DFT results

Calculations on tetragonal CO₂ in P4₂/mnm, tetragonal with r2SCAN+D3(BJ)-ATM yield a total energy with respect to the Pa3̄ structure of 8.70 meV per atom.